Simulation summary

Formula  Symmetry  Functional  Result
NiIrCuAl  F-43m  r²SCAN  Fermi-level DOS including spin-orbit effects 0.45 per eV per atom; SOC-corrected cohesive energy 5.02 eV/atom
cubic double perovskite Sr2CrReO6  -  r²SCAN+U  absorption cross section per unit volume of a small sphere in water from 400 to 700 nm 2.8 μm²/μm³; absorption cross section per unit volume of a small sphere in water from 700 to 1350 nm 2.6 μm²/μm³
Mn5Ru3  No. 65  r²SCAN  color coordinate L* 83; CIELAB a* 0.00; CIE b* -1; chroma C* 1
Ru2Sb3As  No. 6  r²SCAN shifted to the HSE06 gap  static refractive index n(0) 4.42; ε_∞ 19.5; refractive index n (λ = 589 nm) 4.82; optical anisotropy Δn in the long-wavelength limit 0.739; refractive-index anisotropy at 589 nm 0.719; direct absorption onset at α = 1 μm⁻¹ 1.08 eV